Simulation summary

Within r²SCAN, the Sm-Pd-Al compound SmPdAl in Pnma is found to have a density of 7.65 g/cm³, an energy above competing phases of -46 meV/atom and a states at Fermi level of 0.47 per eV per atom.

Within r²SCAN+D4, aluminum sulfide (AlS) in R3m is found to have a density of 2.24 g/cm³ and an energy above competing phases of 40 meV/atom.

orthorhombic perovskite LaYO₃ was studied in r²SCAN, where its density equals 6.00 g/cm³, its energy above competing phases equals 16 meV/atom and its cohesive energy equals 7.08 eV/atom.

Within r²SCAN, HfRh3 in Pm-3m is found to have a density of 13.47 g/cm³, a cohesive energy of 6.45 eV/atom and a states at Fermi level of 0.802 per eV per atom.